With DFT (PBEsol), we obtain for Th2Si(P2O7)3 (space group P-1) a calculated smallest valence-to-conduction band separation at the same k-point of 5.19 eV.

Calculations on Tl₂Sr₂C₃O₉ (space group I2₁3, no. 199) with hybrid DFT (HSE06) yield a calculated smallest valence-to-conduction band separation at the same k-point of 4.85 eV and a calculated fundamental gap including spin–orbit effects of 4.56 eV.

Calculations on HgAgTlTe₂ (space group Pnma, no. 62) with hybrid DFT (HSE06) yield a calculated smallest valence-to-conduction band separation at the same k-point of 0.91 eV.

Calculations on CuSi₂P₃ (space group Imm2, no. 44) with hybrid DFT (HSE06) yield a calculated smallest valence-to-conduction band separation at the same k-point of 0.27 eV.